When a (100) slab of LaMg<sub>5</sub>Y<sub>2</sub> in No. 139 (13.2-Å-thick slab) is calculated with r2SCAN, the surface energy γ is 0.98 J/m².

We ran r²SCAN+rVV10 on a (010) slab of CdMg<sub>2</sub>O<sub>4</sub>Zn in No. 8 (8.3-Å-thick slab) (remark: doubtful: it includes the strain energy of another functional's geometry) and found that its surface energy γ is 1.34 J/m².